Calculated properties

CNH on Co(0001) | rev-vdW-DF2 | shortest bond from adsorbate C to surface Co: 1.92 Å | C-N bond length within the adsorbate: 1.25 Å | N-H bond length within the adsorbate: 1.02 Å